Calculated properties

aluminum arsenide [F-43m], 1/2[1-10](110) slip | PBEsol on r2SCAN geometries (remark: not checked against measurements) | unstable stacking fault energy (also relaxed sideways): 1221 mJ/m²
silicon carbide [F-43m], 1/6[11-2](111) slip, in the glide set | PBEsol on r2SCAN geometries (remark: not checked against measurements) | unstable stacking fault energy (relaxed only along the normal): 2910 mJ/m² | fault energy after the whole slip (relaxed only along the normal): -2.6 mJ/m²
germanium [Fd-3m], 1/2[1-10](111) slip, in the shuffle set, under 2% compressive biaxial strain in the plane | LDA on r2SCAN geometries (remark: not checked against measurements) | unstable stacking fault energy (relaxed only along the normal): 1137 mJ/m²